Computed values

Calculations on the surface reaction Mo(HF)NF3(ads) → MoNF3(ads) + HF(ads) on Mo/N-terminated β-Mo2N(001) with harmonic transition-state theory on RPBE//rev-vdW-DF2 yield a decadic logarithm of the forward rate coefficient in s⁻¹ at 200 °C of 11.9, a decadic logarithm of the forward rate coefficient in s⁻¹ at 300 °C of 12.2 and a decadic logarithm of the forward rate coefficient in s⁻¹ at 400 °C of 12.3.
Calculations on a Cl_S center in tungstenite (tungsten disulfide) (P6_3/mmc, no. 194) with DD-RSH-CAM (remark: this method missed its lab check on levels) yield a PL FWHM (300 K, hole capture, initial charge 0) of 0.35 eV.
Calculations on the reaction Si-H + H2O → Si-OH + H2 of one molecule with one Si-H bond in hydrogenated amorphous silicon carbide (SiC:H) with 42% H (modelled as Si40C44H60) (at one 1.49 Å bond picked for a low transition state, with the attacked Si bonded to H at 1.49, C at 1.85, C at 1.93 and C at 1.97 Å, and the leaving H to 1 Si, with the molecule beside it, before it reacts) with r2SCAN+rVV10 (remark: the glass is a bond-switching model) yield a Bader charge on the attacked Si atom of 2.67 e, a Bader charge on the leaving H atom of -0.68 e, a QTAIM charge of the molecule's O atom of -1.23 e and a Bader effective charge of the H atom that undergoes transfer of 0.60 e.
Calculations on an O atom (bonded to O and Si of the surface; accepting an H bond from O) of adsorbed atomic O on α-cristobalite SiO2(101) with 2.4 OSiMe3 and 2.4 OH per nm² (coverage 0.61 per nm²) with HSE06 ΔSCF on r2SCAN+rVV10 geometries (remark: its lab check passed, but had no case like this; one of several forms of this termination; at best metastable, as a reacted form is lower; a bond of the surface opens; less sure, as electrons probably drifted into a level that the hole pulls down) yield an O 1s core ionization energy (relative to the vacuum level of the surface with no adsorbate, calibrated using one experimental peak) of 538.50 eV and an O 1s chemical shift referenced to the substrate's own O 1s line of 1.27 eV.
With r2SCAN+rVV10, we obtain for the etch step ClF3(g) → Cl (on 3 Ti) + 3 F (each on 3 Ti) (ClF3 breaking its Cl-F bond) on bare Ti(0001) (1.19 nm² cell) (remark: not checked against measurements; r2SCAN+rVV10's magnetism here may be an artefact) a reaction energy relative to the separated reactants of -18.39 eV.
Calculations on one extra H2O molecule (intact or dissociated into two OH groups) in amorphous In-Ga-Zn-O (In:Ga:Zn = 1:1:4) (at a site beside a void where it rests at charge 0 as two hydroxyls, with O bonded to Zn at 2.06 Å, Zn at 2.07 Å, Zn at 2.14 Å, and O bonded to Ga at 2.02 Å, Zn at 2.03 Å, Zn at 2.24 Å) with HSE06 hybrid DFT (remark: a learned potential made the glass; not checked against measurements, and a related check on crystals missed; one site in one model) yield a relative energy of the two-OH form (intact molecule taken as zero) of -0.60 eV.
Calculations on the gas-phase DEA reaction BOI + e⁻ → BI + O⁻ with CCSD(T)//ωB97X-D3(BJ) (remark: not checked against measurements) yield a thermodynamic energy threshold E_thr at 0 K of 6.97 eV.
With ωB97M-V/C-PCM//B3LYP-D4 with no outer waters, we obtain for the aqueous equilibrium [Mn(H2O)6]²⁺ + C2H2N3⁻ ⇌ [Mn(C2H2N3)(H2O)5]⁺ + H2O (ligand, in any protonation state: 1,2,4-triazole) (remark: the same calculation in ωB97M-V/SMD missed its lab check) a binding constant expressed as log10 K at 25 °C of 10.9.